Computed values

HSE06 run on Cl_Se–V_Se complex with both defects in the same Se plane of free-standing monolayer 2H-MoSe2 (remark: not checked against measurements) finished: defect formation energy in the neutral charge state, with chemical potentials set by Cl2 gas and solid Se = 3.29 eV
rev-vdW-DF2 run on Zn on B's site beside an adatom of H in free-standing monolayer h-BN (remark: depends on the cell's size; not checked against measurements) finished: formation energy when neutral (from hcp Zn, H2 gas and α-B) = 4.96 eV